{"formula": "Ti12Mo4N15", "sg": "I4/mmm", "case": "(001) surface, slab: large", "xc": "RPBE", "E_ads(H) from RPBE [eV]": -0.37, "E_ads(N) from RPBE [eV]": -0.98, "difference in energy of adsorption (H minus N) at the GGA-RPBE level [eV]": 0.61}
{"formula": "TiPdPt2(111) surface", "sg": "P4/mmm, no. 123", "xc": "RPBE", "E_ads(H) from RPBE [eV]": -0.45}
{"formula": "ThCoGe2(061) surface", "sg": "Cmcm, no. 63", "xc": "RPBE", "E_ads(H) from RPBE [eV]": -0.08}
{"formula": "B2 TiRu", "sg": "Pm-3m", "case": "(110) surface, slab: large", "xc": "RPBE", "E_ads(H) from RPBE [eV]": -0.82}
{"formula": "Ti2NbAu2(001) surface", "sg": "I4/mmm, no. 139", "case": "slab: large", "xc": "RPBE", "E_ads(H) from RPBE [eV]": 0.31, "E_ads(Cl) from RPBE [eV]": -0.64, "difference in energy of adsorption (H minus Cl) at the GGA-RPBE level [eV]": 0.95}
{"formula": "Rh7PdZn6Te(001) surface", "sg": "P4mm, no. 99", "xc": "RPBE", "E_ads(H) from RPBE [eV]": -0.15}
{"formula": "LaAg2Cd8Sn", "sg": "I41/amd", "case": "(100) surface, slab: large", "xc": "RPBE", "remark": "relaxed again to a volume 8% larger than its try's", "E_ads(H) from RPBE [eV]": 0.09, "adsorption energy of CO calculated with the RPBE functional [eV]": -0.57, "RPBE adsorption energy difference ΔE_H − ΔE_CO [eV]": 0.66}
{"formula": "tetragonal Mn3Ge", "sg": "I4/mmm", "case": "(001) surface, slab: large", "xc": "RPBE", "E_ads(H) from RPBE [eV]": -0.65, "E_ads(N) from RPBE [eV]": -1.45, "difference in energy of adsorption (H minus N) at the GGA-RPBE level [eV]": 0.80}